Simulation summary

Calculations on AgAs2AuK2Rb2 (#6) with DFT-HSE06 yield a mean distance from the As site to its 2 nearest neighbours of 2.524 Å.
With r2SCAN+D3(BJ), we obtain for As2S3O2 (C2/c) a mean distance from the As site to its 2 nearest neighbours of 2.264 Å.
Calculations on As4C2O4Se3 (#15) with r2SCAN+D3(BJ) yield a mean distance from the As site to its 2 nearest neighbours of 2.052 Å.
Calculations on ordered Rb1.5K0.5CuAs (#6) with DFT-HSE06 yield a mean distance from the As site to its 2 nearest neighbours of 2.346 Å.
Calculations on C10H4As2S2 (#14) with r2SCAN+D3(BJ) yield a mean distance from the As site to its 2 nearest neighbours of 1.910 Å.